Q: What does r2SCAN+rVV10 give for the reaction Si-H + HF → Si-F + H2 of one molecule with one Si-H bond in a-Si:H (10% H, H12Si108 cell) (at one 1.5 Å bond picked for a low product, with the attacked Si bonded to 1 H and 3 Si, and the leaving H to 1 Si, in the product) (remark: a learned potential made the glass)?
A: The Bader charge on Si at the site of attack is 0.84 e and the QTAIM charge of the molecule's F atom is -0.89 e.

Q: What does r2SCAN+rVV10 give for the reaction Si-O + HCl → Si-Cl + H-O of one molecule with one Si-O bond in vitreous SiO2 (initial state with the molecule next to one 1.63 Å bond chosen for a low-lying TS, where the attacked Si has 4 O neighbors and the leaving O has 2 Si, at 122° to that bond) (remark: a learned potential made the glass)?
A: The Bader charge on Si at the site of attack is 3.25 e, the QTAIM charge of the leaving O atom is -1.63 e, the QTAIM charge of the molecule's Cl atom is -0.34 e and the Bader charge on the transferred H atom is 0.34 e.

Task: estimate the r2SCAN+rVV10 result for the reaction Si-CH3 + NH3 → Si-NH2 + CH4 of one molecule with one Si-CH3 bond in amorphous SiC:H dielectric whose H atomic fraction is 42% (represented by Si40C44H60) (at one 1.85 Å bond picked for a low transition state, with the attacked Si bonded to 4 C, and the leaving C to 3 H and 1 Si at angles of 105°, 111° and 116° to the bond, before the molecule comes) (remark: the glass is a bond-switching model).
Answer: Bader charge on Si at the site of attack 2.78 e and QTAIM charge of the leaving C atom -0.76 e

Task: estimate the r2SCAN+rVV10 result for the reaction Si-Si + NH3 → Si-NH2 + H-Si of one molecule with one Si-Si bond in amorphous SiOₓ with x = 1.5 (modelled as Si44O66) (at one 2.29 Å bond picked as typical, with the attacked Si bonded to 2 O and 2 Si, and the leaving Si to 1 O and 3 Si at angles of 101°, 104° and 110° to the bond, at the transition state) (remark: the glass is a bond-switching model; other bonds change too).
Answer: Bader charge on Si at the site of attack 1.99 e, QTAIM charge of the leaving Si atom 0.95 e, QTAIM charge of the molecule's N atom -1.43 e and Bader charge on the transferred H atom -0.70 e

Task: estimate the r2SCAN+rVV10 result for the reaction Si-O + H2O → Si-OH + H-O of one molecule with one Si-O bond in vitreous Si4O5N2 (in the product state for one 1.65 Å bond selected for its low-energy transition state, attacked Si coordinated to 2 O and 2 N, leaving O to 2 Si at 91° to that bond) (remark: a learned potential made the glass).
Answer: Bader charge on Si at the site of attack 3.16 e, QTAIM charge of the leaving O atom -1.46 e, QTAIM charge of the molecule's O atom -1.46 e and Bader charge on the transferred H atom 0.66 e

Q: What does r2SCAN+rVV10 give for the reaction Si-CH3 + H2 → Si-H + CH4 of one molecule with one Si-CH3 bond in hydrogenated amorphous silicon carbonitride (SiCN:H) with 39% H (modelled as Si36N22C28H54) (at one 1.87 Å bond picked as typical, with the attacked Si bonded to 1 H and 3 C, and the leaving C to 3 H and 1 Si at angles of 105°, 113° and 114° to the bond, before the molecule comes) (remark: the glass is a bond-switching model)?
A: The Bader charge on Si at the site of attack is 2.74 e and the QTAIM charge of the leaving C atom is -0.72 e.

Task: estimate the r2SCAN+rVV10 result for the reaction Si-Si + HF → Si-F + H-Si of one molecule with one Si-Si bond in x = 1.75 composition of a-SiOₓ modeled by Si40O70 (at one 2.38 Å bond picked as typical, with the attacked Si bonded to 3 O and 1 Si, and the leaving Si to 3 O and 1 Si at angles of 109°, 110° and 117° to the bond, in the product) (remark: the glass is a bond-switching model).
Answer: Bader charge on Si at the site of attack 3.27 e, QTAIM charge of the leaving Si atom 3.12 e, QTAIM charge of the molecule's F atom -0.86 e and Bader charge on the transferred H atom -0.65 e

Task: estimate the r2SCAN+rVV10 result for the reaction Si-O + HF → Si-F + H-O of one molecule with one Si-O bond in bridged organosilica glass (SiCOH) with 25% CH2 and 75% O bridges (simulated as Si32C16O48H32) (at one 1.62 Å bond picked for a low product, with the attacked Si bonded to 4 O, and the leaving O to 2 Si at an angle of 162° to the bond, at the transition state) (remark: the glass is a bond-switching model).
Answer: Bader charge on Si at the site of attack 3.27 e, QTAIM charge of the leaving O atom -1.56 e, QTAIM charge of the molecule's F atom -0.81 e and Bader charge on the transferred H atom 0.69 e

Task: estimate the r2SCAN+rVV10 result for the reaction Si-C + H2 → Si-H + H-C of one molecule with one Si-C bond in amorphous Si-O-C network in which 9% of the atoms are C and none are H (model stoichiometry Si42C10O64) (at one 2.05 Å bond picked for a low transition state, with the attacked Si bonded to 2 O and 2 C, and the leaving C to 4 Si at angles of 100°, 101° and 113° to the bond, with the molecule beside it, before it reacts) (remark: the glass is a bond-switching model).
Answer: Bader charge on Si at the site of attack 2.95 e, QTAIM charge of the leaving C atom -2.66 e, Bader charge on the attacking H atom of the molecule 0.01 e and Bader charge on the transferred H atom 0.00 e

Task: estimate the r2SCAN+rVV10 result for the reaction Si-O + H2O → Si-OH + H-O of one molecule with one Si-O bond in amorphous SiO2 containing one OH for every six silicon atoms (simulated as Si36O75H6) (at one 1.62 Å bond picked for a low product, with the attacked Si bonded to 4 O, and the leaving O to 2 Si at an angle of 152° to the bond, before the molecule comes) (remark: the glass is a bond-switching model).
Answer: Bader charge on Si at the site of attack 3.27 e and QTAIM charge of the leaving O atom -1.64 e

Task: estimate the r2SCAN+rVV10 result for the reaction Si-O + H2O → Si-OH + H-O of one molecule with one Si-O bond in vitreous CaMgSi2O6 (at one 1.91 Å bond picked for a low product, with the attacked Si bonded to 5 O, and the leaving O to 2 Si and 1 Mg at angles of 93° and 138° to the bond, with the molecule beside it, before it reacts) (remark: a learned potential made the glass; other bonds change too).
Answer: Bader charge on Si at the site of attack 3.25 e, QTAIM charge of the leaving O atom -1.64 e, QTAIM charge of the molecule's O atom -1.41 e and Bader charge on the transferred H atom 0.67 e

Q: What does r2SCAN+rVV10 give for the reaction Si-CH3 + HF → Si-F + CH4 of one molecule with one Si-CH3 bond in OSG network (SiCOH) of composition Si22C22O33H66 with as many CH3 groups as silicon atoms (in the reacted structure, from one site chosen for its low-lying saddle point, scissile bond 1.86 Å, target Si with a first shell of 2 O and 2 C, leaving C with 3 H and 1 Si at 110°, 111° and 112° to the scissile bond) (remark: the glass is a bond-switching model)?
A: The Bader charge on Si at the site of attack is 3.16 e and the QTAIM charge of the molecule's F atom is -0.86 e.

Q: What does r2SCAN+rVV10 give for the reaction Si-O + NH3 → Si-NH2 + H-O of one molecule with one Si-O bond in methyl-terminated OSG (SiCOH) with Me/Si ≈ 0.33 (Si30C10O55H30 cell) (reacted configuration for one typical 1.62 Å bond, starting first shell of attacked Si: 4 O, of departing O: 2 Si, starting angle at O 137°) (remark: the glass is a bond-switching model)?
A: The Bader charge on Si at the site of attack is 3.23 e, the QTAIM charge of the leaving O atom is -1.47 e, the QTAIM charge of the molecule's N atom is -1.68 e and the Bader charge on the transferred H atom is 0.63 e.

Task: estimate the r2SCAN+rVV10 result for the reaction Si-N + H2O → Si-OH + H-N of one molecule with one Si-N bond in vitreous Si2N2O (TS for attack on Si at one typical site: 1.75 Å bond, Si with 4 N neighbors, leaving N with 3 Si neighbors, angles to the bond 90° and 151°) (remark: a learned potential made the glass).
Answer: Bader charge on Si at the site of attack 3.14 e, QTAIM charge of the leaving N atom -2.25 e, QTAIM charge of the molecule's O atom -1.44 e and Bader charge on the transferred H atom 0.66 e

Task: estimate the r2SCAN+rVV10 result for the reaction Si-O + H2 → Si-H + H-O of one molecule with one Si-O bond in fluorosilicate glass (SiOF) with 7% F (modelled as Si36F8O68) (at one 1.63 Å bond picked for a low product, with the attacked Si bonded to 4 O, and the leaving O to 2 Si at an angle of 123° to the bond, before the molecule comes) (remark: the glass is a bond-switching model).
Answer: Bader charge on Si at the site of attack 3.26 e and QTAIM charge of the leaving O atom -1.63 e

Q: What does r2SCAN+rVV10 give for the reaction Si-O + HF → Si-F + H-O of one molecule with one Si-O bond in amorphous Al2SiO5 (at one 1.7 Å bond picked as typical, with the attacked Si bonded to 4 O, and the leaving O to 2 Si and 1 Al at angles of 92° and 139° to the bond, with the molecule beside it, before it reacts) (remark: a learned potential made the glass; other bonds change too)?
A: The Bader charge on Si at the site of attack is 3.24 e, the QTAIM charge of the leaving O atom is -1.66 e, the QTAIM charge of the molecule's F atom is -0.83 e and the Bader charge on the transferred H atom is 0.72 e.

Q: What does r2SCAN+rVV10 give for the reaction Si-Si + H2O → Si-OH + H-Si of one molecule with one Si-Si bond in amorphous silicon nitride with excess silicon and 13 at.% incorporated H (SiN:H, simulated as Si52N56H16) (at one 2.5 Å bond picked as typical, with the attacked Si bonded to 3 N and 1 Si, and the leaving Si to 3 N and 1 Si at angles of 81°, 109° and 133° to the bond, at the transition state) (remark: the glass is a bond-switching model; the attacked bond doesn't fully break)?
A: The Bader charge on Si at the site of attack is 2.74 e, the QTAIM charge of the leaving Si atom is 2.33 e, the QTAIM charge of the molecule's O atom is -1.37 e and the Bader charge on the transferred H atom is 0.11 e.

Q: What does r2SCAN+rVV10 give for the reaction Si-O + H2O → Si-OH + H-O of one molecule with one Si-O bond in BSG dielectric containing four boron atoms per 15 silicon atoms (represented by Si30B8O72) (at one 1.63 Å bond picked for a low transition state and for a low product, with the attacked Si bonded to 4 O, and the leaving O to 1 B and 1 Si at an angle of 137° to the bond, with the molecule beside it, before it reacts) (remark: the glass is a bond-switching model)?
A: The Bader charge on Si at the site of attack is 3.26 e, the QTAIM charge of the leaving O atom is -1.63 e, the QTAIM charge of the molecule's O atom is -1.26 e and the Bader charge on the transferred H atom is 0.63 e.

Q: What does r2SCAN+rVV10 give for the reaction Si-O + NH3 → Si-NH2 + H-O of one molecule with one Si-O bond in borophosphosilicate glass (Si28B6P4O75, B:P:Si = 3:2:14) (at one 1.63 Å bond picked for a low transition state, with the attacked Si bonded to 4 O, and the leaving O to 1 P and 1 Si at an angle of 151° to the bond, in the product) (remark: the glass is a bond-switching model)?
A: The Bader charge on Si at the site of attack is 3.23 e, the QTAIM charge of the leaving O atom is -1.47 e, the QTAIM charge of the molecule's N atom is -1.59 e and the Bader charge on the transferred H atom is 0.65 e.

Task: estimate the r2SCAN+rVV10 result for the reaction Si-N + H2O → Si-OH + H-N of one molecule with one Si-N bond in vitreous Hf2Si2O5N2 (at one 1.69 Å bond picked as typical, with the attacked Si bonded to 2 O and 2 N, and the leaving N to 3 Si at angles of 120° and 151° to the bond, with the molecule beside it, before it reacts) (remark: a learned potential made the glass; other bonds change too).
Answer: Bader charge on Si at the site of attack 3.16 e, QTAIM charge of the leaving N atom -2.33 e, QTAIM charge of the molecule's O atom -1.31 e and Bader charge on the transferred H atom 0.64 e

Q: What does r2SCAN+rVV10 give for the reaction Si-O + HBr → Si-Br + H-O of one molecule with one Si-O bond in porous organosilicate glass (SiCOH) with two methyl groups to three Si (modelled as Si27C18O45H54) (at one 1.62 Å bond picked as typical, with the attacked Si bonded to 3 O and 1 C, and the leaving O to 2 Si at an angle of 141° to the bond, before the molecule comes) (remark: the glass is a bond-switching model)?
A: The Bader charge on Si at the site of attack is 3.15 e and the QTAIM charge of the leaving O atom is -1.64 e.

Q: What does r2SCAN+rVV10 give for the reaction Si-O + NH3 → Si-NH2 + H-O of one molecule with one Si-O bond in P-doped silica glass (PSG, atomic P/Si = 1/8, Si32P4O74 supercell) (at one 1.63 Å bond picked for a low transition state and for a low product, with the attacked Si bonded to 4 O, and the leaving O to 1 P and 1 Si at an angle of 155° to the bond, in the product) (remark: the glass is a bond-switching model)?
A: The Bader charge on Si at the site of attack is 3.22 e, the QTAIM charge of the leaving O atom is -1.47 e, the QTAIM charge of the molecule's N atom is -1.64 e and the Bader charge on the transferred H atom is 0.70 e.

Q: What does r2SCAN+rVV10 give for the reaction Si-N + CH3OH → Si-OCH3 + H-N of one molecule with one Si-N bond in amorphous hydrogenated silicon nitride (SiN:H) with 20 atomic percent hydrogen (simulation cell Si44N62H26) (at one 1.79 Å bond picked for a low transition state and for a low product, with the attacked Si bonded to 1 H and 3 N, and the leaving N to 1 H and 2 Si at angles of 109° and 136° to the bond, with the molecule beside it, before it reacts) (remark: the glass is a bond-switching model)?
A: The Bader charge on Si at the site of attack is 3.04 e, the QTAIM charge of the leaving N atom is -1.90 e, the QTAIM charge of the molecule's O atom is -1.34 e and the Bader charge on the transferred H atom is 0.66 e.

Q: What does r2SCAN+rVV10 give for the reaction Si-O + H2O → Si-OH + H-O of one molecule with one Si-O bond in amorphous SiOCN with 11% H (modelled as Si40O40N18C10H14) (at one 1.68 Å bond picked for a low transition state, with the attacked Si bonded to 2 O and 2 C, and the leaving O to 2 Si at an angle of 133° to the bond, before the molecule comes) (remark: the glass is a bond-switching model)?
A: The Bader charge on Si at the site of attack is 3.00 e and the QTAIM charge of the leaving O atom is -1.64 e.